A freestanding sheet of P2PdS6 (No. 5) (1L nanosheet) was studied in rVV10, where its harmonic average of the effective mass of holes over crystal directions equals 0.664 m_e.